β-Si$_{3}$N$_{4}$(0001) with surface densities of 6.0 nm⁻² for NH$_{2}$ and 6.0 nm⁻² for NH, band of the rock of CH3 bonded to N (mixed with the antisymmetric deformation of CH3 bonded to N; the highest in wavenumber of 3 such; 2 modes per cell) at the reacting site before the step N-Hf(NH2)(NMe2)2* + NH3 → N-Hf(NH2)2(NMe2)* + HNMe2 (earlier: Hf(NMe2)4 binds at N-H and loses NMe2 as HNMe2, then NH3 replaces the grafted group's NMe2 with NH2, releasing HNMe2), 1.5 nm² cell; rev-vdW-DF2 (remark: such values missed their lab check in r2SCAN+rVV10); harmonic wavenumber (intensity-weighted mean) 1227 cm-1
2H-WSe$_{2}$ (P6$_{3}$/mmc), N atom occupying a Se lattice site paired with a N atom occupying a Se lattice site (NSe–NSe), 2H polytype, at the measured lattice, charge 0, Cs symmetry, local vibrational mode: the 6th highest of 8; r2SCAN meta-GGA; harmonic wavenumber 535 cm-1; harmonic wavenumber (¹⁵N in place of ¹⁴N at both of the defect's N) 518 cm-1
hexagonal GaN, Fe atom occupying a Ga lattice site paired with an interstitial Li atom ($\mathrm{Fe_{Ga}}$–$\mathrm{Li_{i}}$), charge 0, Cs symmetry, local vibrational mode: the 3rd highest of 6, in a phonon gap; PBEsol at r2SCAN's lattice (remark: its lab check passed, but had no case like this); harmonic wavenumber 487 cm-1
rutile GeO$_{2}$, O vacancy paired with an interstitial H atom ($\mathrm{V_{O}}$–$\mathrm{H_{i}}$), charge +1, C2v symmetry, local vibrational mode: the highest of 3; RPBE at r2SCAN's lattice (remark: the H fills the vacancy); harmonic wavenumber 1294 cm-1
Ru(0001), with a quarter layer of O in hcp hollows (2×2), band of the bend of CH bonded to two C and Ru (mixed with the C-C stretch of CH bonded to two C and Ru; the 5th highest in wavenumber of 7 such; 2 modes per cell) at the reacting site after the step RuCp2 → Ru(C5H5)* + C5H5*, 1.0 nm² cell; rev-vdW-DF2 (remark: such values missed their lab check in r2SCAN+rVV10; another conformer than in r2SCAN+rVV10; the product may have lower forms); harmonic wavenumber (intensity-weighted mean) 933 cm-1
clean Co(0001) surface, band of the C-N stretch of NH bonded to C and two Co (one mode per cell) at the reacting site after the step aniline → NHPh* + H* (aniline dissociates at a bond to H), 0.8 nm² cell; DFT (PBEsol) (remark: such values missed their lab check in r2SCAN+rVV10; the product may have lower forms); harmonic wavenumber 1187 cm-1
wurtzite ZnO (P63mc), N on O's site next to Sn on Zn's site, charge +1, Cs symmetry, local vibrational mode: the only one found about its light atoms, mainly a stretch of Sn-N; RPBE at r2SCAN's lattice (remark: its lab check passed, but had no case like this); harmonic wavenumber 705 cm-1
hydroxylated monoclinic HfO2(-111), with 2.3 terminal OH and 2.3 bridging OH per nm², band of the skeletal bend at Si bonded to two C, N and O (2 modes per cell) at the reacting site after the step O-H* + SiMe2(NMe2)2 → O-SiMe2(NMe2)* + HNMe2, 1.3 nm² cell; r2SCAN+rVV10 (remark: such values missed their lab check in r2SCAN+rVV10; the product may have lower forms; less sure, as it couples to atoms that were held); harmonic wavenumber (intensity-weighted mean) 367 cm-1; harmonic wavenumber with D in place of H 335 cm-1